ZnCaOSe (P63mc) (on the lattice of CaZnOS) was studied in DFT-HSE06, where its average nearest-neighbor distance ⟨dNN⟩ equals 2.106 Å and its average nearest-neighbor distance at the 3-coordinate Se site equals 2.408 Å.

CaAuInGa (C2/m) (at 3 GPa) was studied in DFT-r2SCAN, where its lowest zone-center optical phonon frequency (negative if imaginary) equals 67.83 cm⁻¹.

Within DFT-PBEsol, YLu3Co4C4 (I-42m) is found to have a magnetization M of 0.11 Bohr magnetons per atom.

the Mo-Rh-Cu compound MoRhCu (Imm2) was studied in DFT-HSE06, where its near-Fermi-level density of states (DOS, window half-width ≈ 0.2 eV) equals 0.469 states/eV per atom, its average Fermi velocity equals 5.900 10⁵ m/s, its shear modulus (VRH average) equals 107.6 GPa, its E_VRH equals 282.8 GPa, its Poisson's ratio (Hill) equals 0.314 and its longitudinal wave velocity of the polycrystalline aggregate equals 6.063 km/s.

the strontium scandium ruthenium oxide Sr2ScRuO6 (Fm-3m) was studied in DFT-HSE06 (remark: not the ground state), where its V/N equals 12.6 Å^3/atom.

the niobium palladium germanide NbPdGe (P63/mmc) was studied in SevenNet-0 (machine-learned potential), where its elastic stiffness constant C44 equals 38.31 GPa, its Poisson's ratio (Hill) equals 0.396, its longitudinal wave velocity of the polycrystalline aggregate equals 4.967 km/s, its S-wave velocity of the polycrystalline material equals 2.059 km/s and its Debye temperature from elastic constants equals 276.1 K.

the Pt-Cd compound PtCd3 (P4/mmm) (on the lattice of PtAu3) was studied in HSE12s, where its calculated VBM–CBM gap equals 0.00 eV.

the Sc-Ti-Ag compound ScTiAg8 (P4/m) was studied in DFT-PBEsol, where its V/N equals 16.7 Å^3/atom.